First-principles data

Task: estimate the transition-state theory on HSE06-D3(BJ)//r2SCAN+rVV10 result for the etch step (*N)2(*NH)SiCl + HF(g) → (*N)2(*NH)SiF + HCl(g) (HF replacing Cl) on β-Si3N4(0001) slab covered with 6.0 Cl/nm² and 6.0 NH/nm² (1.50 nm² cell) (remark: r2SCAN+rVV10 missed its lab check on barriers).
Answer: base-10 logarithm of the reaction rate in s⁻¹ per unoccupied site, starting from the gaseous reactant at 1 Torr and 25 °C -25.0, base-10 logarithm of the reaction rate in s⁻¹ per unoccupied site, starting from the gaseous reactant at 1 Torr and 250 °C -13.2, base-10 logarithm of the reaction rate in s⁻¹ per unoccupied site, starting from the gaseous reactant at 1 Torr and 600 °C -6.8 and log10 of the forward rate constant (s⁻¹) at 25 °C, starting from the adsorbed reactant -18.7